First-principles data

With r²SCAN+rVV10, we obtain for the S_O defect near the amorphous HfO2/1L WS2 interface (3.0 Å from interface 1 in a-HfO2, coordinated by 3 Hf) (remark: one site in one model; one charge is only metastable; includes a wider rearrangement of the stack; not converged with the cell's size; the same calculation in HSE06 missed its lab check) a +3/+2 transition energy above the valence-band top of single-layer WS2 of -0.07 eV.